Calculated properties

crystal, space group, case, functional, result
silver aluminium telluride, I-42d, -, DFT-HSE06, hole Fermi surface complexity factor (HSE06) 0.9; minimum effective mass of holes over all directions at the HSE06 level 0.38 m₀; HSE06 hole effective mass along the heaviest direction 0.65 m₀; smallest HSE06-calculated vertical energy distance from the hole band to the next band near the VB edge 0.09 eV; assured valence-band Fermi surface complexity factor N_v*K* from HSE06 0.9; assured DOS mass m_d* for holes from HSE06 0.49 m₀
In3AlP4, P-43m, -, HSEsol, static dielectric constant ε_0 11.2
Ca2PbSi3O9, P-1, temperature: 300, DFT-PBEsol, "phonon thermal conductivity κ_ph in the best heat-conducting direction at 300 K (Boltzmann transport, PBEsol functional) 2.19 W/m·K; average lattice thermal conductivity of the isotopically pure crystal at 300 K (BTE, PBEsol) 1.74 W/m·K; PBEsol-BTE ratio of four-phonon to total scattering for heat-transporting modes at T = 300 K 10.6 %; MFP above which phonons contribute half of κ_L at 300 K from the Boltzmann transport equation with PBEsol 18.6 nm; lattice thermal conductivity along the a axis at 300 K from the Boltzmann transport equation with the PBEsol functional 1.77 W/m·K; lattice thermal conductivity along the b axis at 300 K from the Boltzmann transport equation with PBEsol 1.77 W/m·K"
2H-molybdenum(IV) sulfide, P63/mmc, -, "HSE06 with spin-orbit coupling where it matters, at 300 K", HSE06 electron DOS mass 3.70 m₀